Computed values

Q: What does LAK ΔSCF on r²SCAN geometries give for an O atom (neighbours Zn at 2.01 Å (which has 5 O), In at 2.15 Å (5 O), In at 2.22 Å (6 O), In at 2.24 Å (5 O)) in amorphous In-Ga-Zn-O (In:Ga:Zn = 4:2:3) (no defects, quench #5) (remark: not checked against measurements; a learned potential made the glass)?
A: The O 1s binding energy relative to the average for oxygen in the defect-free film is -0.23 eV.

Task: estimate the r²SCAN ΔSCF on HSE06 geometries result for an O atom (bonded to 2 Si at 1.64 to 1.66 Å with an angle of 138°; 2.1 Å into the amorphous SiO2 from the interface) in a stack of SiO2 on Si3N4 (model 2) (remark: atoms' shifts narrowly missed their lab check; one small model of the interface).
Answer: O 1s CLS vs. mean BE inside a-SiO$_2$ -0.23 eV

Task: estimate the PBEsol ΔSCF on r²SCAN+rVV10 geometries result for an O atom (bonded to C, and to 2 Mo of the surface) of intact adsorbed EtCOOH on O-covered Mo(110) (0.50 ML, threefold sites, 2×1) (θ = 0.89 nm⁻²) (remark: not checked against measurements).
Answer: core-level O 1s binding-energy shift (relative to O bonded to C in gaseous EtCOOH, after adding the adsorbate-free surface's work function) -0.03 eV

Q: What does HSE06 ΔSCF on HSE06+D3(BJ) geometries give for an O atom (bonded to 4 Hf at 2.06 to 2.30 Å; 5.9 Å into the amorphous HfO2 from the interface) in a stack of amorphous HfO2 on monolayer WS2 (remark: atoms' shifts narrowly missed their lab check; one small model of the interface)?
A: The O 1s CLS vs. mean BE inside a-HfO$_2$ is 0.32 eV.

Q: What does r²SCAN ΔSCF give for an O atom (neighbours In at 2.09 Å (which has 6 O), In at 2.14 Å (6 O), In at 2.15 Å (5 O), Zn at 2.15 Å (5 O)) in amorphous In-Ga-Zn-O (In:Ga:Zn = 2:2:1) (no defects, quench #2) (remark: not checked against measurements; a learned potential made the glass)?
A: The O 1s binding energy relative to the average for oxygen in the defect-free film is -0.04 eV.

Task: estimate the r²SCAN ΔSCF on r²SCAN+rVV10 geometries result for an O atom (bonded to C) of intact adsorbed CO on pristine Ru(0001) (θ = 0.99 nm⁻²) (remark: not checked against measurements).
Answer: O 1s CLS vs. C-bonded O in gas-phase CO (WF of the adsorbate-free surface added) -5.89 eV, O 1s binding-energy shift excluding final-state relaxation, relative to O bound to C in gaseous CO and aligned to the vacuum level by adding the adsorbate-free work function -0.97 eV and final-state relaxation contribution to the O 1s chemical shift from oxygen bonded to carbon in the free CO molecule, vacuum-referenced by adding the adsorbate-free surface's work function -4.92 eV

Task: estimate the LAK ΔSCF on r²SCAN geometries result for an O atom (neighbours In at 2.07 Å (which has 5 O), In at 2.10 Å (5 O), In at 2.15 Å (7 O), In at 2.31 Å (5 O); 2.66 Å from the defect) at interstitial H (charge -1; as H on metal; nearest metals In at 1.9 Å, In at 2.0 Å, In at 2.8 Å, In at 2.8 Å and In at 3.1 Å) in amorphous In2O3 (remark: not checked against measurements; a learned potential made the glass; usually not the lowest form at this charge; includes a lasting rearrangement of the glass; without the cell's charged background, about 0.2 eV higher per unit of positive charge).
Answer: O 1s binding energy relative to the average for oxygen in the defect-free film -0.18 eV

Q: What does r²SCAN ΔSCF give for a Sn-on-Zn substitution complexed with a Cu-on-Zn substitution (SnZn–CuZn) in OZn (charge +1, atom: O with 1 Sn at 1.98 Å and 3 Zn at 2.05 to 2.10 Å, 2.0 Å from the defect) (remark: such values missed their lab check)?
A: The O 1s XPS chemical shift relative to the defect-free host is 1.18 eV, the initial-state O 1s binding-energy shift with respect to the pristine crystal is 1.37 eV and the final-state term of the O 1s CLS (referenced to the defect-free bulk) is -0.19 eV.

Q: What does HSE06 ΔSCF on r²SCAN geometries give for a S-on-O substitution (SO) in alpha-quartz O$_2$Si [#154] (charge 0, atom: O with 2 Si at 1.61 to 1.63 Å, 3.1 Å from the defect) (remark: such values missed their lab check)?
A: The O 1s XPS chemical shift relative to the defect-free host is 0.05 eV.

Q: What does PBEsol ΔSCF on r²SCAN+rVV10 geometries give for an O atom (in CO2; bonded to C, and to Hf of the surface; one of 2 alike) of reacted CO2 (turned into CHO3 (with OH from the slab, on Hf)) on monoclinic HfO$_2$($\bar{1}$11) hydroxylated to 2.3 bridged and 2.3 terminal OH groups/nm² (θ = 0.76 nm⁻²) (remark: not checked against measurements; other products may be lower)?
A: The O 1s CLS vs. C-bonded O in gas-phase CO$_2$ is -4.07 eV.

Task: estimate the PBEsol ΔSCF on r²SCAN geometries result for In on Zn's site in InGaZnO4 [P2/m] (Ga and Zn ordered in rows, charge +1, atom: O with 2 Ga at 1.94 to 1.95 Å, 1 Zn at 2.07 Å and 1 In at 2.25 Å, 2.2 Å from the defect) (remark: such values missed their lab check).
Answer: O 1s BE shift referenced to the same crystallographic site in the pristine host 0.77 eV and O 1s BE shift referenced to the mean over O sites in the pristine host 1.03 eV

Task: estimate the HSE06 ΔSCF on r²SCAN geometries result for a hydroxyl's O at an O vacancy holding two H (charge +2) in amorphous In-Ga-Zn-O (In:Ga:Zn = 3:1:1) (remark: a learned potential made the glass; without the cell's charged background, about 0.2 eV higher per unit of positive charge).
Answer: mean O 1s core-level binding-energy shift over 4 sites (relative to the O mean in the defect-free film) 1.45 eV, O 1s chemical shift with respect to the average O 1s binding energy in the defect-free film, lowest of 4 sites 0.52 eV and XPS binding-energy shift of O 1s from the oxygen average in the defect-free film (highest value among 4 sites) 2.02 eV

Q: What does r²SCAN ΔSCF give for interstitial Au (Au$_{\mathrm{i}}$) in sapphire (Al$_2$O$_3$) (charge +1, atom: O with 3 Al at 1.77 to 1.87 Å, 1 Au at 2.03 Å and 1 O at 2.29 Å, 2.0 Å from the defect) (remark: such values missed their lab check)?
A: The O 1s XPS chemical shift relative to the defect-free host is -0.43 eV, the initial-state O 1s binding-energy shift with respect to the pristine crystal is -0.12 eV and the final-state term of the O 1s CLS (referenced to the defect-free bulk) is -0.31 eV.

Task: estimate the r²SCAN ΔSCF result for an O atom (of a hydroxyl; neighbours Ga at 1.94 Å (which has 5 O); H at 0.971 Å; 0.97 Å from the defect) at interstitial H (charge -1; as a hydroxyl; nearest metals Ga at 2.6 Å, Ga at 2.6 Å, Ga at 2.8 Å, Ga at 2.9 Å and Ga at 3.1 Å) in amorphous-phase Ga$_2$O$_3$ (remark: a learned potential made the glass; metals trap two of the electrons, and in HSE06 such forms are almost never as stable as charge +1; includes a lasting rearrangement of the glass; without the cell's charged background, about 0.2 eV higher per unit of positive charge).
Answer: O 1s binding energy relative to the average for oxygen in the defect-free film 0.38 eV

Q: What does HSE06 ΔSCF give for an O atom (bonded to 2 Ge at 1.74 Å with an angle of 118°; 4.6 Å into the amorphous GeO2 from the interface) in a stack of GeO2 on Ge(001) (model 2) (remark: atoms' shifts narrowly missed their lab check; one small model of the interface)?
A: The O 1s CLS vs. mean BE inside a-GeO$_2$ is -0.01 eV.

Q: What does r²SCAN ΔSCF give for an O atom (neighbours In at 2.07 Å (which has 5 O), In at 2.14 Å (6 O), In at 2.15 Å (5 O), In at 2.19 Å (6 O)) in amorphous In-Ga-Zn oxide (In:Ga:Zn = 10:1:1) (defect-free, quenched sample 1) (remark: not checked against measurements; a learned potential made the glass)?
A: The O 1s binding energy relative to the average for oxygen in the defect-free film is -0.07 eV.

Q: What does r²SCAN ΔSCF give for interstitial H complexed with a missing Hf atom (H$_{\mathrm{i}}$–V$_{\mathrm{Hf}}$) in HfO$_4$Si [#141] (charge -3, atom: O with 1 Si at 1.59 Å and 1 Hf at 2.06 Å, 2.2 Å from the defect) (remark: such values missed their lab check)?
A: The O 1s XPS chemical shift relative to the defect-free host is -2.17 eV, the initial-state O 1s binding-energy shift with respect to the pristine crystal is -2.19 eV and the final-state term of the O 1s CLS (referenced to the defect-free bulk) is 0.02 eV.

Task: estimate the HSE06 ΔSCF result for an O atom (bonded to 2 Si at 1.71 to 1.73 Å and 1 Ga at 2.22 Å; 1.4 Å into the amorphous SiO2 from the interface at the metal face (0001) of Al0.25Ga0.75N) in a stack of Al$_{0.25}$Ga$_{0.75}$N with SiO$_2$ films on its polar faces (remark: atoms' shifts narrowly missed their lab check; one small model of the interface).
Answer: O 1s CLS vs. mean BE inside a-SiO$_2$ 0.38 eV

Q: What does HSE06 ΔSCF on r²SCAN geometries give for an O atom (neighbours Zn at 1.92 Å (which has 4 O), In at 2.03 Å (6 O), In at 2.13 Å (6 O); 3.4 Å from the defect) at an O vacancy (charge 0; the missing O was bonded to 2 In and 2 Zn; nearest metals In at 1.3 Å, In at 1.8 Å, Zn at 2.3 Å, Zn at 2.7 Å and Ga at 3.5 Å) in amorphous In-Ga-Zn-O (In:Ga:Zn = 2:1:1) (remark: not checked against measurements; a learned potential made the glass; includes a lasting rearrangement of the glass)?
A: The O 1s binding energy relative to the average for oxygen in the defect-free film is -0.75 eV.

Q: What does HSE06 ΔSCF give for an O atom (bonded to 1 Al at 1.81 Å, 1 Ga at 1.89 Å and 1 Zn at 1.95 Å; 3.0 Å from the defect's centre; 0.2 Å into the amorphous InGa3Zn2O8 from the interface) at interstitial H (charge +1; 0.7 Å into the amorphous InGa3Zn2O8 from the interface) in a stack of amorphous Al2O3 on amorphous InGa3Zn2O8 (remark: atoms' shifts narrowly missed their lab check; one small model of the interface; includes a wider rearrangement of the stack)?
A: The change in the same atom's O 1s binding energy on introducing the defect is 1.57 eV.

Task: estimate the r²SCAN ΔSCF result for interstitial H complexed with a missing Mg atom (H$_{\mathrm{i}}$–V$_{\mathrm{Mg}}$) in MgO (charge -1, atom: O with 5 Mg at 1.99 to 2.05 Å, 2.2 Å from the defect) (remark: such values missed their lab check).
Answer: O 1s XPS chemical shift relative to the defect-free host -1.14 eV, initial-state O 1s binding-energy shift with respect to the pristine crystal -1.22 eV and final-state term of the O 1s CLS (referenced to the defect-free bulk) 0.08 eV

Task: estimate the r²SCAN ΔSCF result for an O atom (neighbours Zn at 2.10 Å (which has 5 O), In at 2.20 Å (5 O), In at 2.27 Å (5 O), In at 2.33 Å (6 O); 2.66 Å from the defect) at an O vacancy (charge +2; the missing O was bonded to 2 In and 2 Zn; nearest metals Zn at 2.5 Å, Zn at 2.5 Å, In at 2.5 Å, In at 3.0 Å and Zn at 3.1 Å) in amorphous In-Ga-Zn-O (In:Ga:Zn = 2:1:3) (remark: not checked against measurements; a learned potential made the glass; without the cell's charged background, about 0.2 eV higher per unit of positive charge).
Answer: O 1s binding energy relative to the average for oxygen in the defect-free film -0.01 eV

Q: What does LAK ΔSCF on r²SCAN geometries give for an O atom (neighbours Zn at 1.94 Å (which has 4 O), Zn at 1.95 Å (4 O), Zn at 1.97 Å (3 O), Zn at 2.01 Å (3 O); 2.65 Å from the defect) at an O vacancy (charge 0; the missing O was bonded to 4 Zn; nearest metals Zn at 1.5 Å, Zn at 1.8 Å, Zn at 2.0 Å, Zn at 2.4 Å and Zn at 3.2 Å) in amorphous In-Zn oxide (In:Zn = 1:5) (remark: not checked against measurements; a learned potential made the glass)?
A: The O 1s binding energy relative to the average for oxygen in the defect-free film is 0.15 eV.

Q: What does r²SCAN ΔSCF on HSE06 geometries give for an O atom (bonded to 2 Si at 1.63 to 1.67 Å with an angle of 141°; 3.4 Å from the defect's centre; 1.0 Å into the amorphous SiO2 from the Si0.75Ge0.25/SiO2 interface at the channel's upper face) at a Si dangling bond (backed by two Si and one Ge) (charge 0; spin moment 1 μB; 0.5 Å into the Si0.75Ge0.25 from the Si0.75Ge0.25/SiO2 interface at the channel's upper face) in a stack of HfO$_2$/SiO$_2$ on s-Si$_{0.75}$Ge$_{0.25}$(001) (pseudomorphic to Si) (remark: atoms' shifts narrowly missed their lab check; one small model of the interface; the alloy is an ordered stand-in; the mean of any spin-split line)?
A: The change in the same atom's O 1s binding energy on introducing the defect is -0.03 eV.

Task: estimate the HSE06 ΔSCF on r²SCAN geometries result for an O atom (neighbours Ga at 1.85 Å (which has 4 O), Ga at 1.94 Å (4 O), Ga at 1.98 Å (4 O); 2.43 Å from the defect) at an O vacancy (charge +2; the missing O was bonded to 2 In and 1 Ga; nearest metals Ga at 2.0 Å, Ga at 2.4 Å, In at 2.4 Å, In at 3.0 Å and Ga at 3.0 Å) in amorphous In-Ga-Zn-O (In:Ga:Zn = 1:3:2) (remark: not checked against measurements; a learned potential made the glass; includes a lasting rearrangement of the glass; without the cell's charged background, about 0.2 eV higher per unit of positive charge).
Answer: O 1s binding energy relative to the average for oxygen in the defect-free film 0.92 eV

Q: What does PBEsol ΔSCF on r²SCAN+rVV10 geometries give for an O atom (bonded to C, and to Si of the surface; O-C 1.20 Å, O-surface Si 1.95 Å) of intact adsorbed Cr(CO)6 on bare Si(100), with buckled dimers (p(2×2)) (coverage 0.85 per nm²) (remark: not checked against measurements; less sure, as electrons probably drifted into a level that the hole pulls down)?
A: The O 1s CLS vs. C-bonded O in gas-phase Cr(CO)$_6$ is -1.17 eV.

Q: What does HSE06 ΔSCF on r²SCAN geometries give for interstitial H complexed with a missing Cu atom (H$_{\mathrm{i}}$–V$_{\mathrm{Cu}}$) in cuprite Cu$_2$O (charge 0, atom: O with 3 Cu at 1.85 Å, 1.3 Å from the defect) (remark: such values missed their lab check)?
A: The O 1s XPS chemical shift relative to the defect-free host is -0.75 eV.

Task: estimate the HSE06 ΔSCF on r²SCAN geometries result for a Si-on-Hf substitution complexed with a Si-on-Hf substitution (SiHf–SiHf) in ordered Hf$_{0.5}$Zr$_{0.5}$O$_2$ [#7] (polar orthorhombic phase, Hf and Zr in alternate (001) planes, charge 0, atom: O with 1 Si at 1.71 Å and 2 Zr at 2.07 to 2.23 Å, 1.7 Å from the defect) (remark: such values missed their lab check).
Answer: O 1s BE shift referenced to the same crystallographic site in the pristine host -0.42 eV and O 1s BE shift referenced to the mean over O sites in the pristine host -0.18 eV

Task: estimate the HSE06 ΔSCF on r²SCAN geometries result for a missing O atom complexed with a Si-on-Ge substitution (VO–SiGe) in rutile GeO$_2$ [#136] (charge +2, atom: O with 1 Si at 1.65 Å and 2 Ge at 1.89 Å, 1.7 Å from the defect) (remark: such values missed their lab check).
Answer: O 1s XPS chemical shift relative to the defect-free host 1.40 eV

Task: estimate the LAK ΔSCF on r²SCAN geometries result for an O atom (bonded to 2 Al at 1.81 Å and 1 W at 2.12 Å; 2.1 Å into the amorphous Al2O3 from the electrode's outer plane) in a stack of amorphous Al$_2$O$_3$ film between (110)-oriented tungsten electrodes (remark: atoms' shifts narrowly missed their lab check; one small model of the interface; the stack has a lower, rebuilt form; the shift's zero is unsure by a few tenths of an eV).
Answer: O 1s BE shift (reference: mean peak position in amorphous Al$_2$O$_3$, 3–5.5 Å from the metal) -1.63 eV

Task: estimate the PBEsol ΔSCF on r²SCAN geometries result for N on O's site next to a vacancy of O in monoclinic ZrO2 [P21/c] (charge -1, on the O site with 4 Zr at 2.15 to 2.27 Å, atom: O with 3 Zr at 2.03 to 2.17 Å and 1 N at 2.58 Å, 2.6 Å from the defect) (remark: such values missed their lab check).
Answer: O 1s BE shift referenced to the same crystallographic site in the pristine host -0.35 eV and O 1s BE shift referenced to the mean over O sites in the pristine host -0.58 eV

Task: estimate the HSE06 ΔSCF on HSE06+D3(BJ) geometries result for an O atom (bonded to 1 H at 0.98 Å and 2 Hf at 2.11 to 2.12 Å; bonded to the added H; 6.4 Å into the amorphous HfO2 from the interface) at interstitial H (charge +1; 5.9 Å into the amorphous HfO2 from the interface) in a stack of non-crystalline HfO$_2$ on top of a single MoS$_2$ monolayer (remark: atoms' shifts narrowly missed their lab check; one small model of the interface).
Answer: change in the same atom's O 1s binding energy on introducing the defect 2.21 eV